DFT results

ωB97M-V/SMD//B3LYP-D4 gives the cleavage of the Ti-O bond in Ti(OH)3-OSi(OH)3 (a model cluster for Ti silicate) by aqueous H3PO4 (3 further explicit waters, etchant at 1 mol/L, a path on which the metal first binds the new group) (remark: this method missed its lab check; the change with temperature is unreliable; the metal has fewer neighbors than in many solids, so may react far more easily than its film; the metal may hold too few waters; ωB97M-V's barriers on metals are below measured ones; forms with a further bridge, which can be much lower, were left out) a maximum Gibbs energy rise from the reactants or any on- or off-path minimum to a later transition state at 80 °C of 48.6 kJ mol⁻¹, a log10 of the pseudo-first-order Eyring rate constant per bond in s⁻¹ at 80 °C and 1 mol/L etchant of 5.7, a maximum Gibbs energy rise from the reactants or any on- or off-path minimum to a later transition state at 160 °C of 48.9 kJ mol⁻¹ and a log10 of the pseudo-first-order Eyring rate constant per bond in s⁻¹ at 160 °C and 1 mol/L etchant of 7.1.
ωB97M-V/SMD//B3LYP-D4 predicts that aqueous Si-N bond scission in Si(NHSiH3)2(OH)-NHSiH3 (a cluster representing silicon nitride) by H3PO4 in the presence of H3O⁺ (3 further explicit waters, etchant at 1 mol/L, its parts already together, associative path) (remark: this method missed its lab check; the change with temperature is unreliable; ωB97M-V's Si-N barriers are far below those from measured etch rates) has a Δ‡G at 80 °C (greatest increase from the reactants or any preceding local minimum) of 46.9 kJ mol⁻¹, a per-bond log10 TST rate (rate in s⁻¹) for 1 M preassociated etchant at T = 80 °C of 5.9, a Δ‡G at 160 °C (greatest increase from the reactants or any preceding local minimum) of 63.0 kJ mol⁻¹ and a per-bond log10 TST rate (rate in s⁻¹) for 1 M preassociated etchant at T = 160 °C of 5.4.